Formula; Symmetry; Functional; Remark; E_f [eV atom⁻¹]; expt.
Cr3PbP; P-421m; PET-OMat-S (machine-learned potential); -; 0.34; -
chalcopyrite CuGaTe2; -; DFT (PBE); -; -0.22; formation enthalpy -168.2 kJ/mol
W3Ti5Si6Ge2; Pmm2; PET-MAD-S 1.6 (machine-learned potential); -; -0.27; -
Mg2TiGeO6; R3; MACE-MPA-0 (machine-learned potential); -; -2.67; -
LiNbO2S; Cc; r2SCAN meta-GGA; doubtful: it includes the strain energy of another functional's geometry; -2.05; -
GeSi3C3Sn; P3m1; PET-OMat-S (machine-learned potential); doubtful: it includes the strain energy of another functional's geometry; 0.01; -
Rh4NiGa2Sb; Pbam; DFT (PBE); -; -0.40; -
Ga2NP; P3m1; PET-MAD-S 1.6 (machine-learned potential); -; -0.31; -
WTa3Se2Te6; P3m1; rev-vdW-DF2; -; -0.32; -
ZrTi5N6; C2/m; AM05; -; -2.03; -
Al4TeSe2S; P3m1; r2SCAN+D3(BJ); doubtful: it includes the strain energy of another functional's geometry; -0.73; -
Ba2PbAs2; Cmc2_1; DFT (PBEsol); -; -0.86; -
Ga2AlN2P; P3m1; PET-MAD-S 1.6 (machine-learned potential); -; -0.65; -
Sc4Ga3BN8; Pm; DFT-LDA; doubtful: it includes the strain energy of another functional's geometry; -1.32; -
V4CN3; Pm-3m; SCAN; -; -0.99; -
ScTaO4; P-4m2; DFT (PBE); -; -3.09; -
SrFeO2; P4/mmm; DFT (PBEsol); -; -1.50; -
GaGe11; Cm; DFT-LDA; -; 0.22; -
Pt4IrAl3; P3m1; MACE-MPA-0 (machine-learned potential); -; -0.65; -
SnCdSeTe; P4/mmm; DFT (PBEsol); doubtful: it includes the strain energy of another functional's geometry; -0.34; -
NaAsF6; R-3; r2SCAN+rVV10+SOC; -; -2.59; -
MnFe4Pt2Ni3; Pm; DFT (PBEsol); doubtful: it includes the strain energy of another functional's geometry; -0.06; -
GeSnO2; P2_1/m; MACE-MPA-0 (machine-learned potential); doubtful: it includes the strain energy of another functional's geometry; -1.28; -
Co2NiIn; I4/mmm; DFT (PBE); -; 0.17; -